Calculated properties

formula	system	method	remark	energy of the heaped or upright form less the flat-lying form [eV]
a 2-atom Al cluster on α-cristobalite SiO2(101) with 4.9 single silanols per nm²	unreacted with the surface	r2SCAN+rVV10	this method missed its lab check	0.11
4-atom Cu cluster on bare bixbyite In2O3(111)	adsorption only, no surface reaction	r2SCAN+rVV10	this method missed its lab check	-0.22
Ag 5-mer on clean Si(100) reconstructed p(2×2) with buckled dimers	adsorption only, no surface reaction	DFT-PBEsol	the same calculation in r2SCAN+rVV10 missed its lab check	0.89
a 4-atom Co cluster on Rh(111)	unreacted with the surface	RPBE	the same calculation in r2SCAN+rVV10 missed its lab check; the program warned about an electronic state	0.71